Simulation summary

1. additional Li atom in organosilicate glass (SiCOH) with a 25% fraction of CH2 bridging groups, q = +1, midgap Fermi level, mean over the most stable site in each supercell: r²SCAN+rVV10 on r²SCAN geometries (remark: not checked against measurements; the glass is a bond-switching model) solution energy (against bulk Li) -1.19 eV, solution energy (against a free Li atom) -2.81 eV
2. substitutional C on the Se site in freestanding 2H-WSe2 monolayer: HSE06 hybrid DFT most stable charge with Fermi level in mid gap 0.00 e, highest stable charge 0.00 e, lowest stable charge -1 e
3. the gas-phase dissociation PO(OH) → PO + OH: PBE0-D3(BJ)//ωB97X-D3(BJ) (remark: not checked against measurements) bond dissociation energy at 0 K 4.65 eV
4. the gas-phase dissociative electron attachment e⁻ + HfCpCl2 → HfCl2⁻ + Cp: PBE0-D3(BJ)//ωB97X-D3(BJ) (remark: not checked against measurements) thermochemical threshold energy at 0 K 3.41 eV
5. reaction [MoO3(OH)]⁻(aq) ⇌ [MoO4]²⁻(aq) + H⁺(aq): PBE0-D3(BJ)/SMD//B3LYP-D4 with 12 explicit outer waters (remark: the same calculation in ωB97M-V/SMD missed its lab check; the method's mean absolute error on like measurements is 2.2 log units) pKa at 25 °C 4.1
6. Ruddlesden-Popper-type Sr3Ti2O7 with barium substituting for 1 of the strontium atoms in 2 formula units, stress-free, space group Cmmm, the ideal Ruddlesden-Popper cell's axes a ≤ b: DFT-LDA (remark: the same calculation in r2SCAN+rVV10 missed its lab check) soft-mode frequency along a 97 cm-1, soft-mode frequency along b 97 cm-1, soft-mode frequency along c 206 cm-1, soft-mode share of the ionic permittivity along a 0.12, soft-mode share of the ionic permittivity along b 0.12, soft-mode share of the ionic permittivity along c 0.29
7. bare TiN(100), MoO2Cl2 adsorbed on a full inhibitor layer of CF3COOH (bound by CF3COOH → C2O2F3* + ½ H2; 5.6 per nm²), 1.78 nm² cell: r²SCAN+rVV10 (remark: not checked against measurements) molecular adsorption energy (negative if bound) -0.30 eV
8. Si(CH3)(OH) adsorbed on Mo(110): r²SCAN+rVV10//rev-vdW-DF2 (remark: the same calculation in rev-vdW-DF2 missed its lab check) formation energy (against CH4(g), SiH4(g), H2O(g) and H2(g)) -2.21 eV
9. hydroxylated α-Al2O3(0001), with 15.3 bridging OH per nm², C atom (in C4H12NSi; bonded to 3 H and N; one of 2 alike) of the adsorbed product of the step O-H* + SiMe2(NMe2)2 → O-SiMe2(NMe2)* + HNMe2, coverage 0.73 per nm²: PBEsol ΔSCF on r²SCAN+rVV10 geometries (remark: not checked against measurements; the product may have lower forms) core-level C 1s binding-energy shift (relative to C bonded to 3 H and N in gaseous SiMe2(NMe2)2) -0.87 eV
10. amorphous SiO2 surface bearing 4.1 OH groups per nm², reaction [C2H3O2]* + HfCpCl3 → Cl* + [C2H3O2]Hf(C5H5)Cl2 (HfCpCl3 = trichloro(cyclopentadienyl)hafnium) at a full inhibitor layer of acetic acid (bound by AcOH + OH* → C2H3O2* + H2O; 3.4 per nm²), surface cell area 1.45 nm²: r²SCAN+rVV10 (remark: not checked against measurements; an unconfirmed saddle; one patch of a glass that a learned potential made; the slab has a lower form) transition-state energy (relative to the separated reactants) 0.16 eV, activation barrier (from the adsorbed state) 1.08 eV
11. atomic Al adsorbed on Al-terminated RuAl(100), supercell area of 1.07 nm²: rev-vdW-DF2 (remark: lies above a mixture of thinner and denser layers in rev-vdW-DF2) work function (9.3 per nm²) 4.19 eV, mean Bader charge per adsorbate (9.3 per nm²) -0.01 e, work function (11.2 per nm²) 4.16 eV, mean Bader charge per adsorbate (11.2 per nm²) 0.00 e
12. gaseous MoCpCl, name: chloro(cyclopentadienyl)molybdenum: CCSD(T)//ωB97X-D3(BJ) (remark: not checked against measurements) vertical ionization energy 6.81 eV, adiabatic ionization energy 6.62 eV, vertical electron affinity 0.96 eV, adiabatic electron affinity 1.02 eV, anion vertical detachment energy 1.00 eV